DFT results

1. Ga1 N2 Zr4 [Cmcm, orthorhombic]: r²SCAN+rVV10 modulus of rigidity 102 GPa, Young's modulus (Y) 258 GPa
2. La3 O1 Si2 [P-1, triclinic]: r²SCAN+rVV10 modulus of rigidity 26 GPa, Young's modulus (Y) 66 GPa
3. In1 La2 Pd2 [P4/mbm, tetragonal]: r²SCAN+rVV10 modulus of rigidity 29 GPa, Young's modulus (Y) 76 GPa
4. In5 Pd2 Sc4 [Pbam, orthorhombic]: r²SCAN modulus of rigidity 33 GPa, Young's modulus (Y) 87 GPa
5. Li2IrGa [F-43m]: r²SCAN modulus of rigidity 45 GPa, Young's modulus (Y) 119 GPa
6. Ga3 Nb2 Zr3 [P63/mcm, hexagonal]: r²SCAN modulus of rigidity 81 GPa, Young's modulus (Y) 202 GPa
7. CaYAlO4 [Cmcm]: r²SCAN modulus of rigidity 115 GPa, Young's modulus (Y) 285 GPa
8. Ag3 Li3 Sn1 [R3m, rhombohedral]: r²SCAN+rVV10 modulus of rigidity 17 GPa, Young's modulus (Y) 45 GPa
9. Hf4 Hg1 N3 [P63/mmc, hexagonal]: r²SCAN modulus of rigidity 105 GPa, Young's modulus (Y) 269 GPa
10. Ag2 S4 Ti1 Tl2 [P42/mcm, tetragonal]: r²SCAN+rVV10 modulus of rigidity 8 GPa, Young's modulus (Y) 21 GPa
11. Ba4 Ir2 O9 [P-62m, hexagonal]: r²SCAN modulus of rigidity 41 GPa, Young's modulus (Y) 106 GPa
12. ZnH6C5O4 [P2/c]: r²SCAN+rVV10 modulus of rigidity 9 GPa, Young's modulus (Y) 23 GPa